Within r2SCAN on r2SCAN+rVV10 geometries, a Si atom (in SiH2; bonded to 2 H, and to F and Si of the surface) of reacted Si2H6 (split into H4Si (with no bond to the surface) and FH2Si (with F from the slab, on Si)) on F/Si(100)-(2×1) (1 ML, one F per dimer atom) (θ = 0.85 nm⁻²) (remark: other products may be lower) is found to have a Si Bader charge (ground state) of 2.26 e, a Si Bader charge (core-hole state, incl. hole charge) of 1.29 e and an extra electrons in the adsorbate's Bader volumes with the core hole relative to the ground state (overestimate of charge transfer) of 1.08.
Vanadium substituting for Ge in α-germanium monoselenide (at the chemical-potential limit giving the lowest formation energy, Δμ(V) = -1.89 eV, Δμ(Ge) = 0 eV (elemental references)) was studied in r2SCAN+rVV10 with HSE06 band edges (remark: the defect may not keep this charge in a larger cell; not checked against measurements), where its formation energy at the VBM for charge state +2 equals 1.74 eV, its formation energy at the VBM for charge state +1 equals 1.38 eV and its formation energy at the VBM for charge state -3 equals 5.99 eV.
Within RPBE//r2SCAN+rVV10, the etch step H(g) → H (on the site's own Ge), with the surface's Ge-Si and Ge-Cl parted, and Si-Cl formed (the first reaction of H• near the Ge-Si back bond of (*Si)GeCl3; once the site has reacted with 2 Cl2) on Si$_{0.5}$Ge$_{0.5}$(100)-(2×1) slab with every dimer atom bonded to a single Cl (1.22 nm² cell, Ge site starting with 2.17, 2.17 and 2.17 Å bonds to Cl and one 2.52 Å bond to Si) (remark: not checked against measurements; includes the strain of a crowded layer; one random arrangement of the alloy; the path was followed in a higher electronic state) is found to have an energy of reaction, separated reactants to product of -1.70 eV.
Within r2SCAN+rVV10, the band of the bend of OH bonded to Si (mixed with the Si-O stretch of OH bonded to Si; motion of the slab's own bonds; the lower in wavenumber of 2 such; one mode per cell) at the reacting site before the step O-MoCl4* + H2O → O-MoCl3(OH)* + HCl (earlier: MoCl5 binds at O-H and loses Cl as HCl) on OH-terminated α-cristobalite SiO$_{2}$(101) with 4.9 single Si-OH groups per nm² (lateral cell size 1.6 nm²) (remark: such values missed their lab check in r2SCAN+rVV10) is found to have a harm. freq. of 898 1/cm.